Zn6Pd3La2 (space group P-62m, #189) was studied in DFT-r2SCAN, where its number of electrons in occupied 3d states per Zn atom equals 10 and its centroid of the occupied Zn 3d PDOS (E_F = 0) equals -7.46 eV.

ZnNbTi2C (space group P4/mmm, #123) was studied in DFT-r2SCAN, where its elastic constant C11 equals 337 GPa, its elastic constant C12 equals 75.9 GPa, its elastic constant C13 equals 89.3 GPa, its elastic constant C33 equals 361 GPa, its elastic constant C44 equals 58.4 GPa and its elastic constant C66 equals 92.8 GPa.

Within r²SCAN+rVV10, Tl2HgHfCl6 (space group R3) is found to have an average volume per atom of 32.8 Å³/atom.

Within r²SCAN+U, Cs2BaPu2O7 (space group I4/mmm) is found to have a number of electrons in occupied 5f states per Pu atom of 4.7, a band center ε_5f − E_VBM of occupied Pu states of -1.75 eV, a number of electrons in occupied 2p states per O atom of 4.8 and a band center ε_2p − E_VBM of occupied O states of -2.23 eV.

Within DFT-r2SCAN, CoScP (space group Pnma, #62) (remark: metallic, and in good metals electrons carry most of the heat) is found to have a K/μ of 1.52, a v_l of 7.31 km s⁻¹, a shear wave velocity of 4.33 km s⁻¹, a v_m of 4.80 km s⁻¹, a T_Debye of 597 K and a minimal lattice thermal conductivity (k_min) of 1.6 W/m-K.

Within DFT-r2SCAN, Ca2SrSi6 (space group C2/m, #12) is found to have an average volume per atom of 22.1 Å³/atom.

Within r²SCAN+U+rVV10, Mn5MgBr12 (space group C2/m, #12) is found to have an in-plane m_e* of 1.1 m_0, an electron effective mass m_n* (density of states) of 3.6 m_0, an effective density of states in the conduction band at 300 K of 1.7e+20 cm^-3, a separation between the lowest conduction band and the next one of the same spin of 0.03 eV, an opposite-spin CB edge relative to the overall CB minimum of 0.22 eV and a hole effective mass m_h* of 2.3 m_0.

AlB2-type niobium diboride was studied in DFT-r2SCAN, where its CIE 1976 lightness equals 87, its redness (a*) equals -4, its CIE b* equals 6 and its C* equals 7.

Ti6Rh2Al (space group C2/m) was studied in DFT-r2SCAN, where its electric field gradient V_zz at Rh equals 7.51 ×10²¹ V/m², its asymmetry parameter η of the Rh EFG tensor equals 0.81, its electric field gradient V_zz at Al equals 1.73 ×10²¹ V/m², its asymmetry parameter η of the Al EFG tensor equals 0.81, its modulus of the aluminum nuclear quadrupole coupling e²Qq/h equals 6.12 MHz and its highest Al NQR frequency equals 1.67 MHz.

Ir3Si2 (space group P-3m1, #164) was studied in DFT-r2SCAN, where its interband ε_2 at 3 eV equals 13 and its interband ε_2 at 5 eV equals 8.9.

Al2Au6Ag (space group C2/m, #12) was studied in DFT-r2SCAN, where its number of electrons in occupied 4d states per Ag atom equals 9.9, its centroid of the occupied Ag 4d PDOS (E_F = 0) equals -4.39 eV, its number of electrons in occupied 5d states per Au atom equals 9.7, its centroid of the occupied Au 5d PDOS (E_F = 0) equals -4.76 eV, its number of electrons in occupied 3p states per Al atom equals 2.3 and its centroid of the occupied Al 3p PDOS (E_F = 0) equals -4.28 eV.

SrBiO2Br (space group Cmcm) was studied in r²SCAN + SOC, where its r2SCAN E_g w/ SOC equals 3.44 eV.

Within DFT-r2SCAN, Cu3Pd4Te (space group Fmmm, #69) is found to have a density of states at the Fermi level of 0.41 per eV per atom.

Within DFT-r2SCAN, RuZr2 (space group Cmcm, #63) is found to have an electric field gradient V_zz at Ru of -3.38 ×10²¹ V/m², an asymmetry parameter η of the Ru EFG tensor of 0.14, a modulus of the ruthenium nuclear quadrupole coupling e²Qq/h of 37.6 MHz and a highest Ru NQR frequency of 11.2 MHz.

Fe3ZnSb8 (space group P2/m) was studied in DFT-r2SCAN, where its density of states at the Fermi energy including spin-orbit interaction equals 0.26 per eV per atom.

Within DFT-r2SCAN, HfZrRhPd (space group F-43m) is found to have an interband ε_2 at 0.5 eV of 104, an interband ε_2 at 0.75 eV of 32, an interband ε_2 at 1 eV of 19, an interband ε_2 at 1.25 eV of 18, an interband ε_2 at 1.5 eV of 18 and an interband ε_2 at 2 eV of 6.3.

Within DFT-r2SCAN, NiFe6V5 (space group Immm, #71) is found to have an elastic constant C11 of 255 GPa, an elastic constant C12 of 102 GPa, an elastic constant C13 of 46.8 GPa, an elastic constant C22 of 222 GPa, an elastic constant C23 of 96.7 GPa and an elastic constant C33 of 261 GPa.

Cs2AgAu (space group Amm2) was studied in DFT-HSE06, where its calculated band gap equals 0.00 eV.

Within DFT-r2SCAN, TiNiLa2S5 (space group Cmc21, #36) is found to have an average volume per atom of 20.2 Å³/atom.

Within DFT-r2SCAN, NaAuO (space group I4/mmm) is found to have a modulus of the oxygen nuclear quadrupole coupling e²Qq/h of 6.90 MHz and a highest O NQR frequency of 2.04 MHz.

Within r²SCAN shifted to the HSE06 gap, MgLa2SiO6 (space group R-3, #148) is found to have a refractive index n (λ → ∞) of 2.01, an optical permittivity ε_opt of 4.06, a n at 589 nm of 2.05, an optical anisotropy Δn in the long-wavelength limit of 0.016, a birefringence at a wavelength of 589 nm of 0.017 and an Abbe coefficient of 45.

PtMnAcO6 (space group P312, #149) was studied in DFT-r2SCAN, where its NN Mn–O separation equals 1.89 angstrom, its NN Pt–O separation equals 1.98 angstrom and its NN Ac–O separation equals 2.51 angstrom.

Within DFT-HSE06, quadruple perovskite Fe4Cu3PrO12 (remark: 4f levels left out) is found to have a calculated smallest direct band-gap energy E_g,dir of 2.12 eV.

La2Ag3AuZn4 (space group P-4m2) was studied in DFT-r2SCAN, where its free-carrier plasma energy without interband screening equals 4.13 eV, its lowest unscreened intraband plasma energy over electric-field directions equals 3.31 eV, its energy of the lowest plasmon mode equals 11.03 eV, its plasmonic FOM (−Re ε/Im ε) at 633 nm equals 0.71, its solar absorptance of an opaque sample equals 29 % and its visible light transmission (VLT) through a 10 nm film equals 32 %.

Within r²SCAN+U, FeKCl3 (space group Pnma, #62) is found to have a maximum spin moment within an atomic sphere of 3.57 Bohr magnetons, an average spin splitting in the highest 1 eV of occupied states of 0.001 eV, a mean spin splitting ⟨ΔE_s⟩ of the empty bands (lowest 1 eV) of 0.00 eV and an energy of the lowest competing magnetic order relative to the lowest altermagnetic order of 0.0 meV per magnetic atom. Experiment gives FeKCl3 (Pnma) an ordered moment of 4.1 μB (for Fe, 4.2 K, neutron diffraction).

Y12Co6Au (space group Im-3) was studied in DFT-r2SCAN, where its density of states at the Fermi energy including spin-orbit interaction equals 0.86 per eV per atom.

Within DFT-r2SCAN, YAg2InO4 (space group P-3m1) is found to have an electron effective mass m_n* (density of states) of 0.41 m_0, an effective density of states in the conduction band at 300 K of 6.5e+18 cm^-3, an energy of the next conduction band above the lowest one of 2.18 eV, a hole effective mass m_h* of 1.7 m_0, a m_h* (DOS) of 9.0 m_0 and a hole effective density of states (Nv) at 300 K of 6.8e+20 cm^-3.

PtPdZr4 (space group Cmmm, #65) was studied in DFT-r2SCAN, where its NN Zr–Pd separation equals 2.89 angstrom and its NN Zr–Pt separation equals 2.90 angstrom.

Sc3WRu4 (space group R-3m) was studied in DFT-r2SCAN, where its plasma frequency equals 4.76 eV, its v_F,rms equals 7.46 ×10⁵ m/s, its product of resistivity and mean free path equals 16.7 ×10⁻¹⁶ Ω m², its minimum plasma frequency equals 4.72 eV, its maximum plasma frequency equals 4.85 eV and its resistivity–mean free path product along the best axis equals 16.6 ×10⁻¹⁶ Ω m².

Within r²SCAN+rVV10, La4As2TeSe (space group P2/m) is found to have an average Bader charge of La of 1.60 e, an average Bader charge of As of -1.80 e, an average Bader charge of Te of -1.37 e and an average Bader charge of Se of -1.44 e.

Within DFT-r2SCAN, Ga11ZnCo4 (space group P2/m, #10) is found to have a Co-3d N(E_F) per eV per Co atom of 0.75, a Zn-3d N(E_F) per eV per Zn atom of 0.008, a Ga-4s N(E_F) per eV per Ga atom of 0.029 and a Ga-4p N(E_F) per eV per Ga atom of 0.20.

Within r²SCAN+U, K3Mg2PuCl9 (space group P-3m1) is found to have a number of electrons in occupied 3p states per K atom of 5.9, a band center ε_3p − E_VBM of occupied K states of -16.51 eV, a number of electrons in occupied 6d states per Pu atom of 1.0, a band center ε_6d − E_VBM of occupied Pu states of -6.24 eV, a number of electrons in occupied 5f states per Pu atom of 6.0 and a band center ε_5f − E_VBM of occupied Pu states of -0.39 eV.